DFT results

formula & symmetry & case & functional & result & measured \\
\hline
spinel Ni3O4 & - & - & HSE06 & bandgap calculated with the HSE06 hybrid functional 0.00 eV & - \\
BaSiO3 & R-3m, rhombohedral & - & HSE06 & theoretical smallest direct gap 5.59 eV & - \\
Pt2Te3 & Pmmn, orthorhombic & - & optB86b-vdW & ρ_calc 9.03 g/cc; ΔE vs. competing phases 237 meV per atom; D(E_F) 0.27 per eV per atom & - \\
monoclinic ScOF & P21/c & - & r²SCANh & net magnetization 0.00 μ_B/atom & - \\
Ba2CoNbO6 & C2/c, monoclinic & - & r²SCAN+U & net magnetization 0.00 μ_B/atom & - \\
Ag3TeBr & R3 & - & r²SCAN+rVV10 & ρ_calc 7.13 g/cc; ΔE vs. competing phases 34 meV per atom; cohesive energy E_c 2.90 eV per atom & - \\
FeTaO4 & I41md & transition: Néel & r²SCAN+U fit to orders, Monte Carlo & antiferromagnetic ordering temperature T_N by total-energy mapping 172 K & FeTaO4 (P42/mnm): Néel temperature 180 K \\
Na2ZnH4 & Pmn2_1, orthorhombic & - & PBE & mean atomic volume 15.9 Å³/atom & - \\
PbMn15O16 & I-42m & - & r²SCAN+U & net magnetization 0.16 μ_B/atom & - \\
SnTaSe2 & P6_3/mmc, hexagonal & - & HSEsol & mean atomic volume 22.6 Å³/atom & - \\
Ag2XeF6 & Cmce, orthorhombic & - & r2SCAN & mean atomic volume 16.5 Å³/atom & - \\
YFe2Co2 & I4/mmm, tetragonal & - & r2SCAN & largest local moment 2.81 μB; net magnetization 1.19 T; spin polarization ratio at the Fermi energy (absolute value) 30 %; magnetic energy difference ΔE = E_other − E_FM (lowest-energy other order) 82 meV per magnetic atom & - \\